{"formula": "CsPb2IF4", "sg": "P4/mmm", "xc": "r2SCAN meta-GGA", "electron effective mass [m_e]": 0.37}
{"formula": "BaMn2FeH8", "sg": "P-3", "xc": "r2SCAN meta-GGA", "electron effective mass [m_e]": 1.10}
{"formula": "PuIn2NiO8", "sg": "C2/m, No. 12", "xc": "r²SCAN+U", "electron effective mass [m_e]": 1.50}
{"formula": "TiPbO4", "sg": "I41md, No. 109", "xc": "r2SCAN meta-GGA", "electron effective mass [m_e]": 0.48}
{"formula": "Al2FeO4", "sg": "I41/amd, No. 141", "xc": "r²SCAN+U", "electron effective mass [m_e]": 1.10}
{"formula": "C11H6AgNO4", "sg": "P-1, No. 2", "xc": "r²SCAN+rVV10", "electron effective mass [m_e]": 8.40}
{"formula": "LiKICl", "sg": "P3m1, No. 156", "xc": "r²SCAN+rVV10", "electron effective mass [m_e]": 0.40}
{"formula": "PrRb2Cl5", "sg": "Pnma, No. 62", "xc": "r²SCAN+rVV10", "electron effective mass [m_e]": 3.90}
{"formula": "SnHfCa2O6", "sg": "P21/c, No. 14", "xc": "r2SCAN meta-GGA", "electron effective mass [m_e]": 0.66}
{"formula": "C16H12Br2N4O", "sg": "Fdd2, No. 43", "xc": "r²SCAN+rVV10", "electron effective mass [m_e]": 8.80}
{"formula": "ZnSr2O3", "sg": "C2/c, No. 15", "xc": "r2SCAN meta-GGA", "electron effective mass [m_e]": 0.39}
{"formula": "V2Ba3S8", "sg": "R-3m, No. 166", "xc": "r²SCAN+rVV10", "electron effective mass [m_e]": 2.40}